Compound, Space group, Functional, Peak figure of merit with holes at 600 K for the lattice scaled from 300 K
1T-hafnium disulphide, No. 164, "derived from AMSET without the carriers' screening of phonons (r2SCAN's bands fitted to HSE06's, with spin-orbit coupling), and from the phonons' Boltzmann equation (r2SCAN+rVV10)", 0.050